DFT (r2SCAN) predicts that a Si dangling bond (backed by two Si and one Ge, a centre of the Pb family) near the interface of SiO2 on biaxially strained Si0.75Ge0.25(001) (in-plane lattice constant of Si) (0.9 Å into the Si0.75Ge0.25 from interface 1, total charge -1, reaction: Si-H + H in a bond of the channel → bare Si + H2) (remark: one path at one site in one model; the bonds that change differ from those named; the same calculation in HSE06 missed its lab check) has an energy of the initial state relative to the neutral dangling bond alone, H2 in the gas and an electron at the conduction edge of Si0.75Ge0.25 of -0.13 eV and an energy of the transition state relative to the neutral dangling bond alone, H2 in the gas and an electron at the conduction edge of Si0.75Ge0.25 of 0.69 eV.

hybrid DFT (HSE06) predicts that Si dangling-bond defect backed by Ge, O and Si, one each, near the interface of HfO2/SiO2 on Si0.75Ge0.25(001) strained to Si (0.6 Å into the Si0.75Ge0.25 from interface 1, the upper (001) face of Si0.75Ge0.25 against SiO2, total charge -1, reaction: Si-H + H in a bond of the channel → bare Si + H2) (remark: one path at one site in one model; the bonds that change differ from those named; an end point may not be fully relaxed; this method missed its lab check) has an energy of the initial state relative to the neutral dangling bond alone, H2 in the gas and an electron at the conduction edge of Si0.75Ge0.25 of 0.93 eV and an energy of the final state relative to the neutral dangling bond alone, H2 in the gas and an electron at the conduction edge of Si0.75Ge0.25 of -0.02 eV.